Calculated properties

rhombohedral AlInY$_{2}$S$_{6}$ (space group R3, No. 146) by DFT (r2SCAN) => static dielectric constant κ 18.0
cubic SrGeF$_{6}$ (space group Fm$\bar{3}$m, No. 225), +2.4% biaxial strain parallel to (111) by rev-vdW-DF2 => elastic strain energy 2.068 meV atom⁻¹, mean in-plane stress σ$_{∥}$ (positive = tensile) 0.798 GPa
tetragonal PtCaSiGe$_{2}$ (space group I4mm, No. 107), +1.2% biaxial strain parallel to (110) by DFT (r2SCAN) => unit cell dimension a 4.375 angstrom, unit-cell edge length c 10.03 angstrom, density 7.066 g/cm³, ⟨d$_{NN}$⟩ 2.583 angstrom, shortest bond length from Pt to its first coordination sphere 2.335 angstrom, largest Pt–ligand distance in the first coordination shell 2.516 angstrom
cubic Zn$_{3}$V (space group Fm$\bar{3}$m, No. 225) by AM05 (remark: doubtful: differences from other cells or methods may come from unequal k-meshes, smearings or other settings) => maximum site-projected spin moment 1.987 Bohr magnetons
orthorhombic Al$_{2}$PSbO$_{8}$ (space group Cmmm, No. 65) by hybrid DFT (HSE06) => calculated E$_{g}$ 3.98 eV
CaMgGa3 (space group I-4m2), on the lattice of CaZnGa3 by PET-MAD-S 1.6 (machine-learned potential) => lowest optical phonon frequency at Γ (imaginary shown as negative) 78.77 cm-1
cubic MgBa (space group Pm$\bar{3}$m, No. 221) by DFT (LDA) => average volume per atom 37.6 A^3/atom
monoclinic WNi$_{3}$B$_{4}$ (space group Cm, No. 8) by DFT (r2SCAN) => density 9.586 g/cm³, ⟨d$_{NN}$⟩ 1.977 angstrom, unit cell dimension a 6.115 angstrom, cell length b 5.948 angstrom, unit-cell edge length c 4.144 angstrom, angle between the a and c axes of the conventional cell 112.1 °
monoclinic AlInCl$_{6}$ (space group C2, No. 5) by r²SCAN+D3(BJ) => lowest optical phonon frequency at Γ (imaginary shown as negative) 84.12 cm-1
PdGeSe4 (space group P2/m) by rVV10 => lowest optical phonon frequency at Γ (imaginary shown as negative) 80.14 cm-1
rhombohedral AuMo$_{2}$C (space group R3m, No. 160) by hybrid DFT (HSE06) => lowest optical phonon frequency at Γ (imaginary shown as negative) 79.52 cm-1
TiSn2S4Se2 (space group P-3m1) by vdW-DF-cx (remark: doubtful: it includes the strain energy of another functional's geometry) => ΔH$_{f}$ -0.83 eV atom⁻¹
orthorhombic GaNb (space group Cmcm, No. 63), -0.5% biaxial strain parallel to (010) by DFT (LDA) => mean magnitude of the group velocity on the Fermi surface 4.609 10⁵ m/s, elastic strain energy 1.060 meV atom⁻¹, mean in-plane stress σ$_{∥}$ (positive = tensile) -1.792 GPa
tetragonal AgCdScY (space group P4mm, No. 99) by DFT (r2SCAN) => density 6.434 g/cm³, ⟨d$_{NN}$⟩ 3.024 angstrom, unit cell dimension a 3.559 angstrom, unit-cell edge length c 7.215 angstrom, average nearest-neighbor distance at the 13-coordinate Cd site 3.279 angstrom
monoclinic InLiNa$_{4}$O$_{4}$ (space group C2, No. 5) by hybrid DFT (HSE06) => conduction-band effective mass 0.41 m_e
orthorhombic WMoGe$_{4}$ (space group Cmmm, No. 65), external pressure of 3 GPa by DFT-PBEsol => lowest optical phonon frequency at Γ (imaginary shown as negative) 126.2 cm-1
CrC (space group Fm-3m) by SOGGA (remark: without LO-TO splitting) => highest-frequency Γ mode without LO–TO splitting 500 cm-1
rhombohedral Sc$_{3}$RhS$_{6}$ (space group R$\bar{3}$, No. 148) by PET-OMat-S (machine-learned potential) => bulk modulus B 69 GPa
LaZn3Ga (space group I4mm) by hybrid DFT (HSE06) => electronic density of states near the Fermi level (within about 0.2 eV) 0.333 states/eV per atom
rhombohedral Al$_{2}$Ga$_{4}$InAs$_{7}$ (space group R3m, No. 160), at the lattice parameters of InGa$_{4}$Al$_{2}$P$_{7}$ by PBE0+SOC => calculated minimum direct band gap 2.303 eV
ThCr2Si2-type Ir$_{2}$GdSi$_{2}$, +1% biaxial strain parallel to (001) by MGGAC => calculated E$_{g}$ 0.00 eV
trigonal Zn$_{7}$CdO$_{8}$ (space group P3m1, No. 156) by DFT-PBEsol (remark: without LO-TO splitting) => highest-frequency Γ mode without LO–TO splitting 561 cm-1
TiHfC2 (space group R-3m), on the lattice of TiVC2 by DFT-PBEsol => lowest optical phonon frequency at Γ (imaginary shown as negative) 284.7 cm-1, ρ$_{ph}$(300 K) in the ab plane 7.042 μΩ·cm, ρ$_{ph}$(300 K) along c 6.399 μΩ·cm, EPC constant λ 0.144, mean free path l$_{e}$ of conduction electrons at 300 K 38.61 nm
tetragonal Ca$_{3}$BN$_{3}$ (space group P4/mmm, No. 123) by DFT-PBEsol => ΔH$_{f}$ -1.16 eV atom⁻¹
TiTaCd2 (space group P4/mmm) by DFT-PBEsol => aggregate compressional wave velocity V$_{P}$ 4.155 km/s, aggregate shear-wave velocity V$_{S}$ 2.157 km/s, θ$_{D}$ from elastic constants 274.1 K
La2InGe3Al4 (space group Amm2) by DFT (r2SCAN) => electronic density of states near the Fermi level (within about 0.2 eV) 0.388 states/eV per atom, modulus of rigidity (Hill average) 15.42 GPa, Hill-averaged Young's modulus 42.97 GPa, Poisson's ratio (Hill) 0.394, aggregate compressional wave velocity V$_{P}$ 3.979 km/s, aggregate shear-wave velocity V$_{S}$ 1.667 km/s
orthorhombic AgYS$_{2}$ (space group Pmm2, No. 25) by DFT (LDA) => electronic density of states near the Fermi level (within about 0.2 eV) 0.191 states/eV per atom, mean magnitude of the group velocity on the Fermi surface 3.159 10⁵ m/s
trigonal TiHf$_{2}$GeC$_{4}$ (space group P3m1, No. 156) by DFT-PBEsol => lowest optical phonon frequency at Γ (imaginary shown as negative) 55.21 cm-1
tetragonal NbCs$_{2}$O$_{3}$F (space group I4mm, No. 107) by DFT (r2SCAN) => calculated minimum direct band gap 2.844 eV
rhombohedral ordered TiS0.5Se0.5Te (space group R3m) by hybrid DFT (HSE06) => calculated E$_{g}$ 0.78 eV
orthorhombic Zr$_{3}$Zn (space group Cmcm, No. 63) by DFT-PBEsol => ΔH$_{f}$ -0.08 eV atom⁻¹
Cd6Se4TeS (space group Cm) by hybrid DFT (HSE06) => calculated E$_{g}$ 1.21 eV